Relaxed structures from a DFT study of a Si vacancy near the interface of SiO2 on 4H-SiC(1-100)

They can include metastable forms and reference structures, such as a clean host or a free molecule. Learned potentials proposed many of the starting structures, and made any amorphous part.

A periodic cell (C160H8O138Si223, charge -1, net moment 3 μB), relaxed in HSE06:
529
Lattice="12.3112 10.0772 0 -12.3112 10.0772 0 -0.1149 0.7693 25.09" pbc="T T T"
Si -4.681 5.167 0.2
Si 4.535 5.279 0.181
C -4.542 7.072 0.209
C 7.772 7.072 0.21
C -7.697 7.192 0.165
C 4.617 7.194 0.162
H -9.267 10.027 0.189
H 3.047 10.03 0.184
Si -4.68 15.244 0.2
Si 4.533 15.356 0.186
Si 1.486 5.292 0.334
C 1.498 7.185 0.253
Si 1.485 15.371 0.33
C 1.497 17.26 0.254
Si -1.56 5.146 0.364
C -1.565 7.038 0.376
Si -1.557 15.222 0.37
C -1.563 17.113 0.38
Si 3.03 2.79 1.136
C -3.157 4.542 1.141
Si -9.246 7.761 1.144
Si -6.139 7.771 1.067
Si 3.065 7.761 1.144
Si 6.173 7.77 1.067
Si 3.033 12.862 1.133
C -3.153 14.618 1.142
C -6.228 14.654 1.06
C 6.079 14.654 1.061
Si -3.118 2.697 1.244
Si -0.008 2.652 1.176
C -0.014 4.538 1.178
C 3.052 4.683 1.188
Si -3.091 7.756 1.212
Si -0.026 7.758 1.197
Si 9.221 7.757 1.213
C -9.259 9.626 1.211
C -0.071 9.639 1.207
C 3.052 9.631 1.207
C -6.136 9.654 1.177
C -3.113 9.653 1.197
C 6.175 9.655 1.176
C 9.199 9.652 1.199
Si -0.01 12.725 1.173
Si -6.21 12.769 1.153
Si -3.121 12.773 1.244
Si 6.103 12.768 1.153
C -0.005 14.613 1.187
C 3.041 14.756 1.194
Si -0.025 17.836 1.198
C -0.071 19.712 1.211
C 1.536 2.076 2.037
Si -7.713 10.282 2.036
Si 4.598 10.279 2.035
C -7.755 12.179 2.013
C 1.536 12.166 2.037
C 4.556 12.179 2.013
C -1.562 2.08 2.085
Si -10.804 10.27 2.054
Si -4.64 10.267 2.105
Si -1.58 10.262 2.111
Si 1.507 10.271 2.052
Si 7.671 10.267 2.105
Si 10.73 10.265 2.112
C -4.672 12.163 2.079
C -1.562 12.158 2.083
C 7.639 12.163 2.08
Si -6.197 5.216 2.884
Si -3.126 5.212 2.927
Si 6.115 5.217 2.883
C -6.158 7.116 2.862
C -0.026 7.104 2.948
C 3.065 7.14 2.922
C 6.157 7.117 2.861
Si -3.125 15.288 2.927
C 3.059 17.213 2.928
Si -0.022 5.206 2.974
Si 3.05 5.255 2.971
C -3.1 7.108 2.958
Si -0.023 15.277 2.959
Si 3.05 15.327 2.958
C -3.097 17.184 2.959
C -0.02 17.176 2.953
C 1.521 4.551 3.709
Si -1.56 2.708 3.846
Si 1.519 2.716 3.832
C -4.666 4.594 3.807
C -1.585 4.592 3.82
C 4.598 4.602 3.808
Si -4.642 7.735 3.82
Si -1.556 7.731 3.846
Si 1.518 7.728 3.832
Si 7.669 7.735 3.819
Si -7.703 7.752 3.791
Si 4.607 7.752 3.791
C -10.806 9.631 3.83
C -7.711 9.639 3.813
C 1.505 9.638 3.82
C 4.602 9.642 3.812
Si -7.74 12.792 3.806
Si -4.656 12.784 3.838
Si -1.564 12.778 3.844
Si 1.518 12.78 3.822
Si 4.575 12.785 3.805
Si 7.658 12.784 3.839
C -4.659 14.671 3.807
C -1.578 14.667 3.823
C 1.517 14.671 3.848
C 4.589 14.676 3.811
Si -1.558 17.809 3.845
Si 1.518 17.824 3.832
C -4.639 9.623 3.856
C -1.571 9.621 3.862
C 7.674 9.623 3.857
C 10.741 9.618 3.864
Si -0.026 0.187 4.729
C -0.025 2.077 4.714
Si -9.259 10.264 4.704
Si -6.184 10.265 4.714
Si -3.102 10.258 4.741
Si -0.023 10.254 4.729
Si 3.049 10.254 4.705
Si 6.128 10.263 4.714
Si 9.209 10.26 4.741
C -9.262 12.152 4.702
C -6.196 12.157 4.694
C -3.107 12.156 4.721
C -0.025 12.156 4.714
C 3.048 12.155 4.703
C 6.116 12.157 4.695
C 9.205 12.156 4.722
Si -4.655 5.226 5.59
Si -1.565 5.23 5.595
Si 4.583 5.232 5.58
C -7.712 7.122 5.576
C -4.645 7.117 5.594
C -1.57 7.117 5.613
C 4.609 7.125 5.574
C 7.674 7.117 5.593
C 1.515 7.266 5.61
Si -4.646 15.303 5.589
Si -1.57 15.301 5.601
Si 1.508 15.301 5.621
Si 4.588 15.303 5.587
C -1.561 17.191 5.615
C 1.514 17.195 5.613
Si -3.096 2.709 6.494
Si -0.025 2.716 6.479
Si 3.034 2.717 6.465
C -3.12 4.597 6.48
Si -6.176 7.744 6.474
Si -3.101 7.741 6.491
Si -0.026 7.718 6.502
Si 3.06 7.72 6.482
Si 6.135 7.743 6.473
C -9.263 9.627 6.482
C -6.178 9.629 6.483
C -3.099 9.631 6.508
C -0.036 9.63 6.504
C 3.057 9.632 6.485
C 6.136 9.632 6.484
C 9.215 9.628 6.507
Si -6.19 12.785 6.46
Si -3.101 12.783 6.493
Si -0.033 12.78 6.485
Si 3.044 12.778 6.472
Si 6.127 12.781 6.461
C -6.177 14.671 6.462
C -3.1 14.672 6.483
C -0.04 14.671 6.499
C 3.053 14.671 6.497
C 6.117 14.669 6.466
Si -3.102 17.819 6.491
Si -0.028 17.819 6.505
Si 3.06 17.819 6.484
C -0.028 19.704 6.501
C -0.181 4.544 6.577
C 3.188 4.548 6.568
C -7.72 12.144 7.326
C 4.591 12.156 7.326
C -1.563 2.077 7.398
C 1.498 2.076 7.356
Si -10.803 10.265 7.373
Si -7.72 10.259 7.353
Si -4.639 10.264 7.37
Si -1.559 10.265 7.396
Si 1.508 10.253 7.37
Si 4.592 10.259 7.354
Si 7.674 10.264 7.37
Si 10.752 10.264 7.397
C -4.647 12.157 7.351
C -1.561 12.166 7.396
C 1.498 12.153 7.356
C 7.665 12.157 7.352
C -6.167 7.115 8.244
C 6.146 7.116 8.244
Si -6.193 15.3 8.229
Si 6.123 15.301 8.232
Si -3.097 5.226 8.259
Si -0.042 5.229 8.276
Si 3.043 5.228 8.271
C -3.1 7.121 8.268
C -0.04 7.119 8.295
C 3.064 7.119 8.277
Si -3.102 15.304 8.26
Si -0.05 15.301 8.28
Si 3.054 15.298 8.28
C -3.099 17.197 8.268
C -0.037 17.193 8.289
C 3.062 17.192 8.27
Si 1.487 2.702 9.117
C -4.655 4.595 9.094
Si -7.689 7.731 9.139
Si -4.635 7.747 9.147
Si 1.513 7.741 9.147
Si 4.621 7.729 9.139
Si 7.675 7.747 9.147
C -7.715 9.612 9.12
C -4.631 9.633 9.142
C 4.599 9.615 9.12
C 7.683 9.633 9.142
Si -7.72 12.786 9.07
Si -4.649 12.785 9.116
Si 1.487 12.771 9.12
Si 4.594 12.781 9.075
Si 7.666 12.785 9.116
C -4.654 14.672 9.093
C 1.489 14.663 9.146
Si 1.513 17.82 9.15
Si -1.558 2.717 9.179
C -1.588 4.607 9.225
C 1.489 4.588 9.152
C 4.611 4.596 9.176
Si -1.579 7.746 9.181
C -10.809 9.627 9.153
C -1.555 9.637 9.176
C 1.502 9.629 9.154
C 10.758 9.634 9.176
Si -1.56 12.789 9.181
C -1.583 14.682 9.21
C 4.608 14.67 9.165
Si -1.58 17.824 9.182
C -9.259 12.123 9.904
C 3.053 12.122 9.904
Si -9.251 10.228 10.001
Si 3.061 10.224 10.001
Si -6.183 10.265 9.985
Si -3.094 10.274 10.04
Si 6.13 10.264 9.986
Si 9.219 10.275 10.04
C -6.202 12.147 9.951
C 6.11 12.147 9.951
C -3.116 12.157 10.014
C 9.196 12.157 10.017
C -0.014 2.097 10.103
Si -0.022 10.268 10.079
C -0.014 12.173 10.103
Si -0.022 20.349 10.079
Si -4.662 5.234 10.838
Si -4.663 15.311 10.837
Si 1.481 5.234 10.91
C -7.645 7.112 10.926
C -4.632 7.134 10.932
C 1.517 7.126 10.93
C 4.668 7.114 10.929
C 7.681 7.134 10.932
Si 1.48 15.311 10.91
C 1.517 17.201 10.928
Si 4.65 5.22 10.975
Si -1.599 5.256 11.019
C -1.603 7.151 10.993
Si -1.596 15.333 11.013
Si 4.648 15.296 10.972
C -1.601 17.226 10.99
Si -9.277 12.778 11.597
Si 3.035 12.775 11.598
C 3.033 4.588 11.737
Si -6.243 12.755 11.699
Si 6.068 12.753 11.699
C 3.032 14.663 11.733
C -3.195 4.567 11.786
Si 3.11 7.694 11.766
Si -6.136 7.806 11.823
Si -0.031 7.759 11.803
Si 6.176 7.806 11.824
C -9.236 9.568 11.785
C 3.075 9.568 11.786
C -6.173 9.679 11.752
C -3.091 9.697 11.831
C 6.14 9.68 11.753
C 9.222 9.697 11.831
Si -3.103 12.763 11.782
Si 9.209 12.765 11.784
C -3.192 14.642 11.777
C 6.206 14.625 11.846
Si -0.031 17.838 11.802
Si 3.11 17.773 11.765
Si -0.013 2.753 11.913
C -0.047 4.649 11.926
Si -3.138 7.821 11.866
C -0.019 9.625 11.88
Si -0.013 12.827 11.914
C -6.101 14.626 11.851
C -0.047 14.724 11.921
Si -3.138 17.898 11.866
C -0.018 19.702 11.879
C 1.615 2.052 12.643
Si -7.72 10.282 12.637
Si 4.592 10.28 12.637
C 1.614 12.128 12.643
C -7.797 12.171 12.578
C -4.708 12.2 12.626
C 4.514 12.17 12.578
C 7.603 12.2 12.626
C -1.576 2.088 12.705
Si -10.74 10.224 12.678
Si 1.571 10.222 12.678
Si -4.663 10.335 12.658
Si 7.649 10.335 12.659
C -1.576 12.165 12.704
Si -1.549 10.293 12.782
Si 10.763 10.294 12.782
O -3.624 4.942 13.138
O -3.613 15.018 13.132
O 3.279 6.924 13.221
O 3.278 17 13.219
O -0.077 7.101 13.306
O -0.078 17.176 13.303
Si 2.984 5.335 13.436
Si 2.983 15.411 13.433
O -5.928 7.509 13.453
O 6.387 7.509 13.454
O -3.343 7.571 13.499
Si -5.154 14.521 13.506
Si 7.148 14.521 13.506
O -3.34 17.647 13.498
Si 0.081 5.506 13.608
Si 0.079 15.582 13.605
H -1.642 2.478 13.729
H -1.644 12.556 13.728
O 2.121 2.526 13.925
O 2.121 12.603 13.924
O -4.993 12.911 13.866
O 7.309 12.911 13.865
H -7.68 9.832 14.043
H 4.633 9.833 14.044
Si -8.552 12.859 14.107
Si 3.76 12.857 14.108
O 1.562 5.25 14.185
O -10.578 9.72 14.212
O -4.704 9.732 14.175
O 1.732 9.721 14.213
O 7.611 9.732 14.175
O 1.56 15.325 14.18
O 3.996 4.405 14.314
Si -4.656 8.106 14.322
Si 7.658 8.106 14.322
O 3.993 14.481 14.311
O -1.49 9.839 14.361
O 10.823 9.838 14.36
O -5.689 5.116 14.841
O -0.917 5.095 14.81
O -5.674 15.195 14.844
O -0.919 15.168 14.807
O -8.122 12.168 15.477
O 4.191 12.169 15.478
O 2.792 7.748 15.743
Si 1.765 9.008 15.656
O 2.796 17.826 15.742
Si 1.768 19.086 15.655
O -4.656 7.836 15.917
O 7.661 7.836 15.918
Si -1.125 9.423 15.886
Si -1.121 19.502 15.885
O 0.239 8.54 15.956
O 0.242 18.617 15.956
Si -0.965 4.688 16.372
O 5.078 6.415 16.45
Si -0.969 14.762 16.369
Si -6.202 15.243 16.364
Si 6.107 15.241 16.366
O -1.283 3.104 16.459
O -7.232 6.415 16.458
O -1.286 13.178 16.456
O -2.353 8.686 16.602
O -2.348 18.765 16.604
O -10.017 10.104 16.741
O 2.291 10.102 16.742
Si -8.32 7.533 16.828
Si 3.99 7.532 16.825
O -0.8 10.703 16.797
O 11.517 10.706 16.794
Si -8.109 12.921 16.908
Si 4.2 12.921 16.909
O -6.823 13.869 16.947
O 5.486 13.87 16.954
O 2.961 3.857 17.109
O 0.458 4.931 17.144
O -2.173 5.452 17.104
O -7.679 9.029 17.085
O 4.631 9.029 17.081
O 2.957 13.933 17.106
O 0.454 15.006 17.142
O -2.179 15.527 17.097
O -4.876 5.268 17.229
Si -3.804 8.36 17.23
Si 8.512 8.361 17.231
O -4.884 15.352 17.24
Si -0.609 2.041 17.472
Si -0.612 12.117 17.471
O 0.939 2.428 17.718
Si -8.71 10.155 17.708
Si 3.6 10.153 17.707
O 0.936 12.504 17.716
Si 1.538 3.928 17.847
Si 1.534 14.004 17.844
O -8.117 11.65 17.917
O 4.191 11.649 17.917
Si -3.515 5.535 18.001
O -4.528 9.642 17.966
O 7.786 9.643 17.965
Si -3.516 15.613 18.002
O 3.265 7.115 18.216
O 3.26 17.194 18.216
O -3.643 7.143 18.324
O -3.636 17.222 18.326
O -1.271 2.147 18.933
O -1.273 12.227 18.932
O -3.447 4.371 19.145
O -3.444 14.448 19.144
O -9.112 9.608 19.18
O 3.203 9.605 19.18
O 1.81 4.334 19.383
O 1.808 14.41 19.381
Si -4.299 10.209 19.503
Si 8.013 10.21 19.503
Si -8.974 8.032 19.553
Si 3.339 8.029 19.553
O -2.729 9.798 19.64
O 9.582 9.798 19.643
O -4.43 11.87 19.784
O 7.881 11.87 19.784
O -7.499 7.784 20.15
O 4.814 7.78 20.152
Si -3.766 13.337 20.314
Si 8.545 13.338 20.314
O -0.614 8.182 20.366
O -0.612 18.261 20.366
Si -1.036 2.18 20.534
O 2.082 7.637 20.458
O -5.308 9.322 20.469
O 7.004 9.323 20.467
Si -1.037 12.256 20.534
O 2.082 17.715 20.46
Si -1.644 9.39 20.762
Si -1.642 19.469 20.763
Si 1.208 4.354 20.882
Si 1.206 14.43 20.879
O 0.188 3.107 21.018
O 0.187 13.183 21.018
O -2.415 2.812 21.087
O 0.404 5.759 21.056
Si 0.619 7.366 21.077
Si -6.21 8.078 21.073
Si 6.103 8.078 21.074
O -0.788 10.741 21.053
O 11.524 10.742 21.056
O -2.415 12.888 21.088
O 0.404 15.836 21.055
Si 0.619 17.443 21.077
O -5.392 6.685 21.251
O 6.927 6.689 21.253
O -4.536 14.273 21.432
O 7.773 14.271 21.433
O 2.431 4.155 21.956
O -2.634 8.982 21.961
O 9.682 8.98 21.964
O 2.429 14.233 21.955
Si -4.52 5.657 22.17
Si -4.516 15.735 22.171
O -3.083 6.438 22.348
O -3.076 16.513 22.353
O -6.833 8.359 22.529
O 5.482 8.363 22.529
O 0.638 7.91 22.583
O 0.639 17.983 22.584
Si -2.94 7.894 23.082
O -9.373 8.984 23.141
O 2.94 8.985 23.138
Si -2.935 17.97 23.084
Si 2.745 4.518 23.507
Si 2.741 14.592 23.505
Si -7.835 8.938 23.632
Si 4.477 8.939 23.632
O -4.996 5.475 23.721
Si 1.412 8.798 23.668
O -11.549 10.304 23.705
O 0.765 10.306 23.702
O -4.99 15.551 23.721
Si 1.41 18.876 23.667
O 4.1 5.423 23.757
O -7.335 10.498 23.758
O 4.976 10.5 23.756
O 4.09 15.501 23.765
O 1.464 5.431 23.919
O -4.312 8.236 23.923
O 8.005 8.237 23.925
O 10.495 10.946 23.917
O -4.658 10.979 23.883
O -1.816 10.95 23.913
O 7.653 10.978 23.883
O 1.458 15.503 23.921
H -1.645 5.51 24.039
H -1.622 15.578 24.048
O -1.667 8.116 24.061
O -1.661 18.189 24.064
Si -0.328 1.039 24.59
O 2.862 3.27 24.576
Si -0.328 11.115 24.586
Si -6.132 11.197 24.578
Si 6.179 11.196 24.577
Si -3.237 11.286 24.626
Si 9.074 11.285 24.628
O 2.86 13.346 24.575
O -0.094 2.653 24.785
O -0.092 12.733 24.783
O -6.344 12.803 24.765
O 5.966 12.804 24.764
O -3.227 12.905 24.833
O 9.084 12.905 24.834
